{"formula": "Rb₂Li₂HfSe₄ (rubidium lithium hafnium selenide)", "sg": "C2/m, #12", "xc": "r²SCAN+rVV10", "mean Bader charge on rubidium atoms [e]": 0.79, "mean Bader charge on lithium atoms [e]": 0.86, "mean Bader charge on hafnium atoms [e]": 2.14, "mean Bader charge on selenium atoms [e]": -1.36}
{"formula": "MnYGeO₅", "sg": "P-1, #2", "xc": "r²SCAN+U", "mean Bader charge on yttrium atoms [e]": 2.30, "mean Bader charge on manganese atoms [e]": 1.87, "mean Bader charge on germanium atoms [e]": 2.43, "mean Bader charge on oxygen atoms [e]": -1.32}
{"formula": "Cs₂AgCmI₆", "sg": "Fm-3m, #225", "xc": "r²SCAN+rVV10", "mean Bader charge on cesium atoms [e]": 0.86, "mean Bader charge on silver atoms [e]": 0.43, "average Bader charge of Cm [e]": 1.75, "mean Bader charge on iodine atoms [e]": -0.65}
{"formula": "Mg-W-Pd compound Mg₃WPd₁₂", "sg": "P4/mmm, #123", "xc": "r²SCAN", "mean Bader charge on magnesium atoms [e]": 1.61, "mean Bader charge on tungsten atoms [e]": 1.18, "mean Bader charge on palladium atoms [e]": -0.50}